Simulation summary

| Compound | Space group | Case | Functional | Result |
|---|---|---|---|---|
| Au-Cu-Sn compound AuCu₃Sn₄ | #51 | (001) in-plane biaxial strain of -1% | r2SCAN | maximum distance from Au to its first-shell neighbors 2.933 Å; strain perpendicular to the (001) plane 1.043 % |
| AuTe2I | Pmma | +1.5% biaxial strain in the (010) plane | r2SCAN | maximum distance from Au to its first-shell neighbors 2.712 Å; strain perpendicular to the (010) plane -0.740 % |
| Au-Cu-Sn compound Au₃CuSn₄ | #12 | (001) in-plane biaxial strain of -2% | r2SCAN | maximum distance from Au to its first-shell neighbors 2.940 Å; strain perpendicular to the (001) plane 2.524 % |
| cobalt gold selenide CoAuSe₄ | #14 | (001) in-plane biaxial strain of -1% | PBE | maximum distance from Au to its first-shell neighbors 2.948 Å; strain perpendicular to the (001) plane 0.860 % |
| Au-In-Sn compound Au₄InSn | #5 | (001) in-plane biaxial strain of -0.8% | PBEsol | maximum distance from Au to its first-shell neighbors 3.480 Å; strain perpendicular to the (001) plane 1.707 % |
| AuSbPI | Pmc21 | - | PBE+D3(BJ) | maximum distance from Au to its first-shell neighbors 2.878 Å |
| lithium lanthanum gold oxide LiLa₄AuO₈ | #65 | uniaxial [001] strain of +1.5% | PBEsol | maximum distance from Au to its first-shell neighbors 2.013 Å; average strain perpendicular to the loading direction -0.323 % |
| Au-Cu-Sn compound Au₃Cu₅Sn₈ | #6 | uniaxial [001] strain of +2% | PBEsol | maximum distance from Au to its first-shell neighbors 2.901 Å; average strain perpendicular to the loading direction -0.514 % |
| PdAuSn8 | C222 | at 4 GPa | PBE | maximum distance from Au to its first-shell neighbors 2.897 Å; ΔV/V0 -6.107 % |
| AuAg2Sn | Pmm2 | - | PBEsol | maximum distance from Au to its first-shell neighbors 3.067 Å |
| Au-In compound AuIn | #65 | 1.5 GPa | PBE | maximum distance from Au to its first-shell neighbors 3.042 Å; ΔV/V0 -3.913 % |
| Au-Ag compound Au₄Ag | #12 | uniaxial [010] strain of +1% | PBEsol | maximum distance from Au to its first-shell neighbors 2.916 Å; average strain perpendicular to the loading direction -0.421 % |
| palladium gold tin antimonide PdAuSn₄Sb₄ | #21 | uniaxial [010] strain of +1.2% | PBEsol | maximum distance from Au to its first-shell neighbors 2.910 Å; average strain perpendicular to the loading direction -0.347 % |
| Au-Cu-Sn compound AuCuSn₂ | #58 | (100) in-plane biaxial strain of -1.5% | PBE | maximum distance from Au to its first-shell neighbors 2.844 Å; strain perpendicular to the (100) plane 1.174 % |
| Au-In compound Au₂In | #38 | (001) in-plane biaxial strain of -1.5% | PBE | maximum distance from Au to its first-shell neighbors 3.426 Å; strain perpendicular to the (001) plane 2.646 % |
| ordered CsAuI₁.₅Cl₁.₅ | #42 | uniaxial [001] strain of +2.4% | PBE | maximum distance from Au to its first-shell neighbors 2.719 Å; average strain perpendicular to the loading direction -0.434 % |
| gold scandium tin oxide AuScSn₂O₆ | #25 | 10 GPa | PBEsol | maximum distance from Au to its first-shell neighbors 2.279 Å; ΔV/V0 -9.963 % |
| Au-Cu compound Au₇Cu | #12 | (100) in-plane biaxial strain of +3% | PBEsol | maximum distance from Au to its first-shell neighbors 3.027 Å; strain perpendicular to the (100) plane -3.676 % |
| magnesium gold bismuth antimonide Mg₄AuBi₂Sb₃ | #6 | uniaxial [100] strain of +2.4% | PBE | maximum distance from Au to its first-shell neighbors 2.760 Å; average strain perpendicular to the loading direction -0.642 % |
| Li2Au3Cl6 | C2/m | at 3 GPa | PBE | maximum distance from Au to its first-shell neighbors 2.489 Å; ΔV/V0 -15.46 % |
| Au-Ag-Sn compound Au₃Ag₂Sn | #12 | (001) in-plane biaxial strain of -1.2% | PBEsol | maximum distance from Au to its first-shell neighbors 2.998 Å; strain perpendicular to the (001) plane 1.049 % |